Computed values

We ran r2SCAN on Pt₃In₅ (P4/nmm) and found that its volume is 20.9 Å³/atom.
We ran r2SCAN on HfTiO₄ (C2) and found that its volume is 12.7 Å³/atom.
We ran r2SCAN on MgCd2ZnSe4 (I-4) and found that its volume is 26.5 Å³/atom.
When Cs₂BaSiO₄ (P2₁3) is calculated with r2SCAN, the volume is 19.9 Å³/atom.
When La₃Pt₈Bi (R3m) is calculated with r2SCAN, the volume is 20.0 Å³/atom.
We ran r²SCAN+rVV10 on GdCuHg₇Zn₇Se₈S₈ (Cm) and found that its volume is 24.1 Å³/atom.
We ran HSEsol on Pm₃₁CdN₃₁S (Cm) and found that its volume is 16.3 Å³/atom.
We ran r2SCAN on Zn₃AlAsS₃ (Pmn2₁) and found that its volume is 20.4 Å³/atom.
When Cd₅Ga₆O₁₄ (Cmc2₁) is calculated with r2SCAN, the volume is 13.2 Å³/atom.
When BaSrSiO₄ (P2₁/c) is calculated with r2SCAN, the volume is 14.8 Å³/atom.
When ZnSc₄Hf(AsO₄)₆ (Imm2) is calculated with r2SCAN, the volume is 11.5 Å³/atom.
We ran r²SCAN+rVV10 on Hf5Pt2Cu3In3Sn2 (P63mc) and found that its volume is 19.0 Å³/atom.